BiVS$_{2}$ (P-1)
functional: r²SCAN
net spin moment: 0.0 μB per atom